First-principles data

| Crystal | Symmetry | Method | Result |
|---|---|---|---|
| Ta4Nb3Au2 | C2/m | r²SCAN | C46 2.7 GPa |
| intermetallic Ni$_7$Rh$_3$ | C2/m, No. 12 | r²SCAN | C11 380 GPa; C12 178 GPa; C13 120 GPa; C22 309 GPa; C23 178 GPa; C33 384 GPa |
| cesium yttrium sulfide CsY$_5$S$_8$ | C2/m, No. 12 | r²SCAN+rVV10 | C46 6.5 GPa |
| škáchaite (C$_2$CaCoO$_6$) | - | r²SCAN+U | C15 -13.2 GPa |
| intermetallic LaMgRhSn$_2$ | P4/nmm, No. 129 | r²SCAN | C11 126 GPa; C12 38.2 GPa; C13 60.9 GPa; C33 125 GPa; C44 35.9 GPa; C66 26.6 GPa |
| La$_2$OSe$_2$ | Ibam, No. 72 | r²SCAN | C44 27.1 GPa; C55 36.4 GPa; C66 32.4 GPa |
| intermetallic BaMg$_4$Ag$_4$ | I4/m, No. 87 | r²SCAN | C11 55.3 GPa; C12 42.4 GPa; C13 24.5 GPa; C33 99.4 GPa; C44 11.1 GPa; C66 18.8 GPa |
| Cu2HgSiTeS3 | Cm | r²SCAN | C11 128 GPa; C12 34.1 GPa; C13 56.5 GPa; C22 102 GPa; C23 60.5 GPa; C33 88.9 GPa |
| HfRh2P2 | P-3m1 | r²SCAN | C11 284 GPa; C12 161 GPa; C13 141 GPa; C33 280 GPa; C44 93.0 GPa; C14 -2.7 GPa |
| NbO$_6$SbTi | P$\bar{1}$, No. 2 | r²SCAN | C45 0.2 GPa; C46 -0.4 GPa; C56 3.0 GPa |
| intermetallic TiAu$_4$Al | C2/m, No. 12 | r²SCAN | C11 255 GPa; C12 142 GPa; C13 123 GPa; C22 180 GPa; C23 139 GPa; C33 198 GPa |
| C$_{14}$H$_{13}$NO$_4$ | Pc, No. 7 | r²SCAN+rVV10 | C11 21.8 GPa; C12 17.3 GPa; C13 9.7 GPa; C22 26.2 GPa; C23 10.7 GPa; C33 13.8 GPa |